Compound  Symmetry  Method  Remark  Mixing enthalpy with respect to I4/mcm SrTiO₃ and I4/mcm BaTiO₃ [meV atom⁻¹]
ordered Ba₀.₅Sr₀.₅TiO₃  Fm3̄m  DFT-PBEsol  doubtful: the cell and its end members may not have kept one structure  8.127